DFT results

At the r2SCAN+rVV10//rev-vdW-DF2 level, CH3C(CH)CH2* → CH3C(CH)CH* + H* on Al/Cu-terminated θ-CuAl2(101) (remark: not checked against measurements; the surface itself rearranges) shows a reaction energy at infinite separation of the adsorbed species of 0.23 eV.
According to LAK ΔSCF on r2SCAN geometries, an O atom (neighbours In at 2.10 Å (which has 6 O), In at 2.11 Å (5 O), In at 2.14 Å (6 O); 2.56 Å from the defect) at an O vacancy holding two H (charge 0; as two H on metals; the missing O was bonded to 3 In; nearest metals In at 2.0 Å, In at 2.3 Å, In at 2.5 Å, Zn at 2.9 Å and In at 3.4 Å) in amorphous In-Zn oxide (In:Zn = 5:1) (remark: not checked against measurements; a learned potential made the glass) has a ΔBE(O 1s) relative to the O mean in the defect-free film of -0.84 eV.
According to optB88-vdW on rev-vdW-DF2 geometries, an ordered monolayer of the phosphonic acid C6H7O3P (R-PO(OH)2 → RPO3H* + ½ H2, R = phenyl) on bare Nb(110) (3.72 molecules per nm², 2 per cell) (remark: not checked against measurements; noisy by about 0.05 eV) has a surface work function prior to functionalisation of 4.70 eV.
At the r2SCAN+rVV10 with HSE06 band edges level, a Si interstitial in rhombohedral Bi2Te3 (R-3m, #166) (remark: a lower state may be missing; this method missed its lab check) shows a most positive thermodynamically stable charge state of 4 e and a lowest charge state that is stable of 0.00 e.
At the LAK on r2SCAN geometries level, a Ga atom (bonded to 4 O; 2.29 Å from the defect) at interstitial H (charge +1; as a hydroxyl; nearest metals Ga at 2.3 Å, In at 2.6 Å, Ga at 2.8 Å, Ga at 2.8 Å and Ga at 2.9 Å) in amorphous oxide with a metal composition of In:Ga:Zn = 1:2:1 (remark: such values missed their lab check; a learned potential made the glass) shows a C_Q (e²qQ/h) of ⁷¹Ga of -20.3 MHz.
At the r2SCAN+rVV10 level, the ligand transfer F* + B(CH3)3 → CH3* + BF(CH3)2, which hands CH3 to a top Mg atom (originally bonded to 5 F) on MgF2(110) (1.58 nm² cell) (remark: not checked against measurements) shows an energy of adsorption before the reaction step (negative if bound) of -0.83 eV, a ΔE_rxn (separated reactants → adsorbed products, before desorption) of 1.22 eV and a ΔEr between separated reactants and separated products, surface in its lowest-lying structure found of 1.93 eV.
According to PBEsol on r2SCAN geometries, vacancy-mediated Ga diffusion in Nb4N3 (I4/mmm, #139) (occupying the Nb lattice site, associated with a missing Nb atom) (remark: the same calculation in r2SCAN missed its lab check) has an Ea for diffusion at constant cv of 3.21 eV.
At the TASK on r2SCAN+rVV10 geometries level, the RuO2/o-Hf0.5Zr0.5O2/RuO2 stack in short circuit ((001)-oriented Pca2_1 film, O-terminated (100) electrodes) (8 cation planes thick, ordered alloy, rutile RuO2 strained to fit the film, abrupt single-domain model, polarization counted from cubic fluorite, with 1/2 O added and 1/2 H added for each outermost cation at its top interface, polarized toward the top interface) (remark: not checked against measurements; sensitive to spin) shows an out-of-plane electric field E_film (negative if opposed to the polarization P) of 0.9 MV/cm.
At the HSE06 level, substitutional Hf on the Si site next to a N vacancy defect in beta-Si3N4 (charge -2, spin 1/2, on the N site with 3 Si at a mean 1.74 Å, about Cs symmetry, nucleus: Si with 4 N at 1.68 to 1.75 Å, 3.29 Å from the atom with the most spin) (remark: the isotropic part lacks core polarization) shows a Si-29 contact hyperfine constant of -39.8 MHz and a b(²⁹Si) (A∥ = a + 2b) of -1.78 MHz.
According to PBEsol ΔSCF on r2SCAN+rVV10 geometries, a C atom (in C5H9N2, which has no bond to the surface; bonded to H and 2 N) of reacted 1,3-dimethylimidazol-2-ylidene (turned into C5H9N2 (with H from the slab, with no bond to the surface)) on anatase TiO2(001) hydroxylated to 4.7 terminal OH groups/nm² (coverage = 0.78/nm2) (remark: the real surface's full reconstruction is left out; other products may be lower) has a C 1s core ionization energy (relative to the vacuum level of the surface with no adsorbate, calibrated using one experimental peak) of 293.34 eV.
According to optB86b-vdW, a bilayer of boron phosphide on WSSe (S-W-Se from the bottom) in AbA Bc stacking (atomic planes listed from the bottom, A/B/C for anions, layers strained to share one in-plane unit cell) (remark: not checked against measurements) has a ΔV (top vacuum − bottom vacuum) of 796.7 mV, a rigid-layer shear mode frequency of 30.3 1/cm and a rigid-layer breathing mode frequency of 56.6 1/cm.
According to r2SCAN+rVV10, a shorted metal-ferroelectric-metal structure of Pca2_1 HfO2(111) with Ru(0001) as top and bottom electrodes (6 cation planes thick, hcp Ru strained to fit the film, abrupt single-domain model, polarization counted from cubic fluorite, polarized from bottom to top, with one O vacancy just under cation plane 6 from the bottom (by its place in the cubic fluorite), on a site that is threefold in the bulk, one per 45 Å², neutral cell) (remark: not checked against measurements) has an uncorrected vacancy formation energy referenced to O2 at 0 K of 5.35 eV, a Bader electron transfer ΔN (defect → bottom-electrode atoms) of 0.08 and a number of electrons donated by the defect to the top electrode's own atoms (Bader analysis) of 0.54.